Computed values

formula  symmetry  case  method  remark  result
ordered Hf0.5Zr0.5O2  Pc  Al replacing Zr, polar orthorhombic phase, Hf and Zr in alternate (001) planes, charge 0, spin 1/2, about C1 symmetry, nucleus: Zr with 7 O at 2.03 to 2.31 Å, 4.79 Å from the atom with the most spin  r2SCAN on HSE06 geometries  a lower, rearranged state exists; the isotropic part lacks core polarization; in a test radical the isotropic part was over 25% off the all-electron value  ⁹¹Zr anisotropic hyperfine coupling constant b (A∥ = a + 2b) -0.79 MHz
an extra Cu atom in fluorosilicate glass (SiOF) with 7% F  -  Fermi level at mid-gap  r2SCAN+rVV10 on r2SCAN geometries  not checked against measurements; the glass is a bond-switching model  energetically favoured charge state 1 e
the reaction tmeda* → CH3N(CH3)CH2CHN(CH3)CH3* + H* on Ni/Si-terminated NiSi(010) (axes b < a < c)  -  tmeda: tetramethylethylenediamine  harmonic transition-state theory on rev-vdW-DF2  this method missed its lab check on barriers  log10 of the forward rate constant in s⁻¹ at 200 °C 4.5; log10 of the forward rate constant in s⁻¹ at 300 °C 6.2; log10 of the forward rate constant in s⁻¹ at 400 °C 7.4; log10(k_rev/s⁻¹) at 300 °C, per site at unit coverages -1.2; log₁₀ of the surface reaction probability per collision from the gas phase at 300 °C -0.7
CNH on the Si-terminated (10-12) surface of TaSi2  -  -  rev-vdW-DF2  -  sum of net atomic Bader charges over the adsorbate -2.20 e; work function change upon adsorption at one adsorbate per 1.53 nm² -0.20 eV; ω_max of the adsorbate (harmonic) 3332 cm-1
cyclo[C(CH2)CCHCHCH](ads) + O(ads) → cyclo[C(CH)CCHCHCH](ads) + OH(ads) on Pt(111)  -  -  r2SCAN+rVV10//rev-vdW-DF2  not checked against measurements  reaction energy with each species adsorbed separately 0.43 eV
dissociative (e,2e) reaction of gas-phase SiBrI2 leading to neutral SiI2 and the Br⁺ ion  -  -  B2GP-PLYP-D3(BJ)//ωB97X-D3(BJ)  not checked against measurements  minimum energy thermochemically required for the reaction at 0 K 13.98 eV
Si⁺ + N dissociation channel of isolated SiN⁺  -  parent molecule: silicon mononitride  ωB97M-V//ωB97X-D3(BJ)  not checked against measurements  dissociation energy (T = 0 K) 2.73 eV
neutral Be atom interacting with a neutral Ta atom in vacuum  -  lowest-energy state found, with respect to the isolated atoms  scalar-relativistic PBE0  not checked against measurements; lacks spin-orbit coupling, which matters here  interaction energy ΔE_int at 2.2 Å -1.211 eV